Simulation summary

Task: estimate the r2SCAN result for MnPdRhS4 (space group Imma).
Answer: ⟨V_Bader⟩(Mn) 9.4 Å³, ⟨V_Bader⟩(Pd) 19.7 Å³, ⟨V_Bader⟩(Rh) 13.9 Å³ and ⟨V_Bader⟩(S) 19.7 Å³

Q: What does r2SCAN give for Zr2CrSi2 (space group C2/m)?
A: The Zr 4d contribution to N(E_F) in states per eV per Zr atom is 0.58, the Cr 3d contribution to N(E_F) in states per eV per Cr atom is 0.57 and the Si 3p contribution to N(E_F) in states per eV per Si atom is 0.086.

Q: What does r2SCAN give for TlAc(BO3)2 (space group C2/c)?
A: The energy separation ΔE to the next valence band is 0.00 eV.

Task: estimate the r2SCAN result for Ba3Bi2O6 (space group I4/mmm).
Answer: 11 component of the elastic stiffness tensor in Voigt notation 168 GPa, 12 component of the elastic stiffness tensor in Voigt notation 42.7 GPa, 13 component of the elastic stiffness tensor in Voigt notation 35.5 GPa, 33 component of the elastic stiffness tensor in Voigt notation 141 GPa, 44 component of the elastic stiffness tensor in Voigt notation 15.0 GPa and 66 component of the elastic stiffness tensor in Voigt notation 41.8 GPa

Task: estimate the r2SCAN+rVV10 result for CaFeB (space group P4/nmm).
Answer: Fe 3d orbital occupancy per atom 6.9, barycentre of the filled part of the Fe 3d band referenced to the Fermi energy -2.44 eV, B 2p orbital occupancy per atom 2.8 and barycentre of the filled part of the B 2p band referenced to the Fermi energy -3.19 eV

Task: estimate the r2SCAN result for Ca2ScSbO6 (space group P21/m).
Answer: shear modulus 91.7 GPa, Young's modulus 231 GPa, Poisson coefficient 0.26, calculated density 4.66 g/cm3, bulk modulus (K) 159 GPa and A_U 0.05

Task: estimate the r2SCAN+rVV10 result for C8H4Cl2CuN2S4 (space group C2/m).
Answer: ħω_p 0.24 eV, root-mean-square Fermi velocity 0.45 ×10⁵ m/s, ρ_0 × λ 411 ×10⁻¹⁶ Ω m², ω_p,min 0.21 eV, maximum plasma energy ħω_p 0.30 eV and best-axis ρλ 289 ×10⁻¹⁶ Ω m²

Q: What does r2SCAN+rVV10 give for C12H17Cl2N2O3Re (space group P1)?
A: The C 2p orbital occupancy per atom is 2.7, the DOS-weighted average of E − E_VBM over occupied C 2p states is -5.54 eV, the O 2p orbital occupancy per atom is 4.6, the DOS-weighted average of E − E_VBM over occupied O 2p states is -4.69 eV, the Cl 3p orbital occupancy per atom is 5.5 and the DOS-weighted average of E − E_VBM over occupied Cl 3p states is -3.09 eV.